Computed values

TlBiF6 in R-3m by r²SCAN0 -> theoretical band gap 4.1 eV
Ca$_3$Lu$_4$O$_9$ in R32 by HISS+SOC -> theoretical band gap 5.9 eV
SnSi$_6$C in P3m1, under 5 GPa pressure by LDA -> theoretical band gap 0.0 eV
AgAuSe$_2$ in C2/m, constrained to the AgAuS$_2$ lattice by HISS (remark: doubtful) -> theoretical band gap 0.8 eV
tetragonal barium peroxide in I4/mmm, +1.5% strain along [110], no Poisson relaxation by PBEsol+D3(BJ) -> theoretical band gap 2.1 eV
RbTe in Pbam by revPBE0 -> theoretical band gap 2.4 eV
ZnHfO3 in R3c by GW (G0W0@r²SCAN) -> theoretical band gap 5.5 eV
SrRuO$_4$F in C2/m, constrained to the CaRuO$_4$F lattice by PBEsol -> theoretical band gap 0.0 eV
ScAgSSe in Cm, (010) plane strained biaxially by -3%, remaining dimensions unchanged by PBE0 -> theoretical band gap 2.1 eV
LuAuF6 in R-3, on the lattice of YAuF6 by PBEsol+U -> theoretical band gap 0.0 eV
CaTi2Cu3 in P4/mmm, on the lattice of CaTi2Ir3 by HSE06 -> theoretical band gap 0.0 eV
In$_4$BiSb$_3$ in I4mm by sX-LDA -> theoretical band gap 0.0 eV